Simulation summary

compound; space group; system; method; remark; result
Ru4Cu3NiP4; P-43m; on the lattice of Ru4NiPd3P4; r²SCAN; -; lowest q = 0 optical phonon frequency ν_opt (minus sign if imaginary) 89.26 cm^-1
NiPdZn5; P4/mmm; -; MACE-MPA-0 (machine-learned potential); doubtful: it relaxed to a cell whose proportions differ from the given one's by over 8%; compression modulus 92 GPa
Ag2CdPbTe4; #121; -; SG4; -; N(E) within ~0.2 eV of EF 0.258 states/eV per atom
ordered TiTaSe0.75S0.25; #107; -; rev-vdW-DF2; -; N(E) within ~0.4 eV of EF 0.599 states/eV per atom